Simulation summary

The band of the bend of CH bonded to two C (the 4th highest in wavenumber of 9 such; 2 modes per cell) at the reacting site after the step OH* + aniline → NHPh* + H2O on hydroxylated m-HfO2(-111) surface (OH coverage: 2.3 nm⁻² terminal, 2.3 nm⁻² bridging) (1.3 nm² cell) was studied in rev-vdW-DF2 (remark: not checked against measurements; the product may have lower forms), where its surface-normal component of the infrared intensity per cell equals 1.9 km/mol.
The band of the C-O stretch of CO bonded to Mo (the higher in wavenumber of 2 such; one mode per cell) at the reacting site after the step Mo(CO)6 → Mo(CO)5* + CO on (101)-oriented alpha-cristobalite SiO2 with 4.9 Q3 Si-OH surface sites per nm² (1.6 nm² cell) was studied in r²SCAN+rVV10 (remark: not checked against measurements; the product may have lower forms), where its surface-normal component of the infrared intensity per cell equals 54 km/mol.
The band of the Si-N stretch of NH bonded to Hf and Si (2 modes per cell) at the reacting site after the step N-H* + Hf(NEtMe)4 → N-Hf(NEtMe)3* + HNEtMe on β-Si3N4(0001) with NH2 and NH coverages of 6.0 and 6.0 nm⁻² (1.5 nm² cell) was studied in PBEsol (remark: not checked against measurements; the product may have lower forms; rough, from few k-points), where its IR intensity per cell summed over both in-plane directions equals 120 km/mol.
Within PBEsol, the band of the antisymmetric deformation of CH3 bonded to N (the lower in wavenumber of 2 such; 3 modes per cell) at the reacting site after the step Ge-H* + Hf(NEtMe)4 → Ge-Hf(NEtMe)3* + HNEtMe on hydrogen-terminated germanium (100)-(2×1) with one hydrogen atom at each end of every dimer (1.3 nm² cell) (remark: not checked against measurements; the product may have lower forms) is found to have a surface-normal component of the infrared intensity per cell of 14 km/mol.
Within rev-vdW-DF2, the band of the twist of SiH2 bonded to two Ge (one mode per cell) at the reacting site after the step SiH2(g) → SiH2* (at neighbouring atoms of two dimers in one row (bare Ge and bare Ge)) on Si(001)-2×1 surface without adsorbates (2.4 nm² cell) (remark: not checked against measurements; the product may have lower forms) is found to have a surface-normal component of the infrared intensity per cell of 0.0 km/mol.
The band of the bend of OH bonded to two Al (the 2nd highest in wavenumber of 4 such; 2 modes per cell) at the reacting site before the step O-H* + SiMe3Cl → O-SiMe3* + HCl on hydroxylated α-Al2O3(0001) (15.3 bridging OH/nm²) (1.4 nm² cell) was studied in r²SCAN+rVV10 (remark: not checked against measurements), where its surface-normal component of the infrared intensity per cell equals 17 km/mol.
The band of the Si-H stretch of SiH3 bonded to Si (the lower in wavenumber of 2 such; one mode per cell) at the reacting site after the step SiH4(g) → SiH3* + H* (at an atom of a step's edge and the lower terrace's nearest (bare Si and bare C); with very narrow terraces) on otherwise H-covered 4H-SiC(000-1) with bilayer steps (2.6 nm² cell) was studied in rev-vdW-DF2 (remark: not checked against measurements; the product may have lower forms), where its surface-normal component of the infrared intensity per cell equals 49 km/mol.
The band of the torsion of OH bonded to Zn (4 modes per cell) on hydroxylated wz-ZnO(10-10) (surface densities in nm⁻²: terminal OH 3.0, bridging OH 3.0, H2O 3.0) (1.3 nm² cell) was studied in rev-vdW-DF2 (remark: not checked against measurements), where its surface-normal component of the infrared intensity per cell equals 14 km/mol.
Within r²SCAN+rVV10, the band of the twist of CH2 bonded to C and S (mixed with the rock of CH3 bonded to C; the lower in wavenumber of 2 such; one mode per cell) at the reacting site after the step EtSH → SEt* + H* (EtSH dissociates at a bond to H) on pristine Cu(111) slab (0.9 nm² cell) (remark: not checked against measurements; the product may have lower forms) is found to have a surface-normal component of the infrared intensity per cell of 0.3 km/mol.
The band of the N-H stretch of hydrogen-bonded NH bonded to three Al (one mode per cell) at the reacting site after the step N-H* + SiMe3(NMe2) → N-SiMe3* + HNMe2 on AlN(10-10), with one NH2 on each top Al and one H on each top N (0.9 nm² cell) was studied in PBEsol (remark: not checked against measurements; the product may have lower forms; rough, from few k-points), where its IR intensity per cell summed over both in-plane directions equals 450 km/mol.